Simulation summary

tetragonal TiPd2Co in P4/mmm, No. 123, on the lattice of HfPd2Co
functional: PBEsol+DMFT
calculated electronic band gap: 0.00 eV

ZnSe, +3.6% shear strain between [110] and [001]
functional: DD-r²SCANH
calculated electronic band gap: 2.48 eV
lab value: unstrained ZnSe (F-43m): band gap = 2.6 eV (0 K)

monoclinic Zr2Ta2Ge3 in C2/m, No. 12
functional: SCAN
calculated electronic band gap: 0.00 eV

C4H5NO3 in P212121, at 2 GPa
functional: HSE06+D3
calculated electronic band gap: 5.75 eV

triclinic ReWCr10 in P-1, No. 2, +1% biaxial strain in the (001) plane
functional: HSEsol
calculated electronic band gap: 0.00 eV

rhombohedral AuGaSTe in R3m, No. 160, on the lattice of InGaSTe
functional: HSE06+D3(BJ)
calculated electronic band gap: 0.00 eV

tetragonal Mn3Pd4In in I4/mmm, No. 139, at 8 GPa
functional: r2SCAN
remark: not the ground state; doubtful: it relaxed to a cell whose proportions differ from the given one's by over 8%
calculated electronic band gap: 0.00 eV

monoclinic PdNb2Te6 in C2/m, No. 12, -1.5% uniaxial strain along [010]
functional: r2SCAN
calculated electronic band gap: 0.00 eV

rhombohedral MnTiH6 in R-3m, No. 166
functional: HSE06
calculated electronic band gap: 0.00 eV

W3MoGe2Si6 in Pm
functional: r2SCAN
calculated electronic band gap: 0.00 eV

hexaiodobenzene (C6I6), -0.75% biaxial strain in the (001) plane
functional: r²SCAN+D3(BJ)
calculated electronic band gap: 1.28 eV

CaAs4 in P21/c
functional: HSEsol
calculated electronic band gap: 1.04 eV